First-principles data

When La in place of Al at the 180° domain wall on (10-10) in wurtzite AlN (the zigzag inversion boundary IDB*, charge 0, one defect per 185 Å² of wall, wall moving held flat) is calculated with r²SCAN on r²SCAN+rVV10 geometries (remark: not checked against measurements), the total barrier to moving the same area of domain wall with no defect present is 6.017 eV.
We ran r²SCAN+rVV10 on Gd in place of Hf at the 180° domain wall on (110) in polar orthorhombic (Pca21) Hf0.5Zr0.5O2 (with the tetragonal pattern reversed and the polar layers in register, cations ordered in planes that alternate along c, charge -1, defect at (0, 0, 0) of the non-polar parent's cell, one defect per 74 Å² of wall, wall moving with oxygen crossing the cation plane) (remark: not checked against measurements; depends on the cell's width) and found that its total barrier to moving the same area of domain wall with no defect present is 0.245 eV.
When Sn substituting for Zn at the 180° domain wall on (21-30) in wurtzite ZnO (array of kinks spaced 2.5 cells apart on an IDB*, wall moves as the kinks move, defect of charge +2, wall area 89 Å²/defect) is calculated with LDA on r²SCAN+rVV10 geometries (remark: not checked against measurements), the total barrier to moving the same area of domain wall with no defect present is 0.524 eV.
We ran r²SCAN+rVV10 on an O-site vacancy at the (010)-plane 180° domain wall in Pca2₁ orthorhombic HfO2 (with the tetragonal pattern reversed and the polar layers in register, which is locally Pbca, at -2% biaxial strain across the polar axis, charge +2, defect at (0.25, 0.75, 0.25) of the non-polar parent's cell, 3-fold O site, one defect per 52 Å² of wall, wall moving with oxygen crossing the cation plane) (remark: not checked against measurements) and found that its total barrier to moving the same area of domain wall with no defect present is 0.739 eV.
When Sr in place of Hf at the head-to-tail 90° domain wall on (011) in polar orthorhombic (Pca21) HfO2 (a twin that exchanges b and c, by the operation (a,c,b), charge -2, defect at (0, 0, 0) of the non-polar parent's cell, one defect per 74 Å² of wall, wall moving with oxygen staying in its cation tetrahedron) is calculated with r²SCAN on r²SCAN+rVV10 geometries (remark: not checked against measurements), the total barrier to moving the same area of domain wall with no defect present is 0.064 eV.